formula  case  functional  remark  forward reaction barrier from the adsorbed state [eV]  energy of the transition state above the separated reactants [eV]  Ea,rev [eV]
H-terminated Si(001)-(2×1) except at the reaction site  reaction PH3(g) → PH2* + H* (dissociative adsorption) at the two atoms of one dimer (bare Si and bare Si), 2.36 nm² supercell  rev-vdW-DF2//r²SCAN+rVV10  r2SCAN+rVV10 missed its lab check on barriers  0.58  -0.41  1.87